Within rev-vdW-DF2, one O atom filling a single Si vacancy in the top atomic layer of the Si-terminated (111) facet of CoSi2 (O does not stay on-site when relaxed) is found to have a vertical offset of O above the highest atoms of the clean substrate of -0.32 Å, a shift of O from its lattice site of 0.95 Å, an O–Si nearest-neighbour distance of 1.73 Å, an O–Co nearest-neighbour distance of 1.92 Å, a q_Bader(O) of -1.26 e and a Δr_max (host atoms) of 0.14 Å.
Within rev-vdW-DF2, interstitial O in the subsurface of Ni/Si-terminated NiSi(111) (axes b < a < c, 1.3 O atoms/nm², most stable site 2.15 to 4.3 Å deep) is found to have a vertical offset of O above the highest atoms of the clean substrate of -2.81 Å, an O–Si nearest-neighbour distance of 1.72 Å, an O–Ni nearest-neighbour distance of 2.01 Å and a q_Bader(O) of -1.46 e.
atomic oxygen incorporated interstitially just below the (110)-oriented Rh surface (most stable subsurface site within 2.15 Å of the surface, 1.6 O per nm²) was studied in rev-vdW-DF2, where its vertical offset of O above the highest atoms of the clean substrate equals -2.29 Å, its O–Rh nearest-neighbour distance equals 1.95 Å and its q_Bader(O) equals -0.80 e.